* Na2TiTeO6 [R-3]: PBEsol formation enthalpy -1.97 eV per atom
* Cs₃AgO [P6₃/mmc, hexagonal]: SevenNet-l3i5+D3(BJ) (machine-learned potential) V/N 37.9 Å³/atom
* HfZnGa₂ [P4/mmm, tetragonal]: PBEsol density of electronic states g(E) within roughly 0.4 eV on either side of the Fermi level 0.270 states/eV per atom, polycrystalline shear modulus in the Voigt-Reuss-Hill approximation 70.47 GPa, Hill Young's modulus E_H 176.2 GPa, single-crystal elastic constant C11 203.8 GPa, single-crystal elastic constant C12 71.15 GPa, single-crystal elastic constant C13 71.09 GPa
* W2N [P63/mmc], neutral Xe interstitial, 24-atom cell: r2SCAN density of electronic states g(E) within roughly 0.4 eV on either side of the Fermi level 0.364 states/eV per atom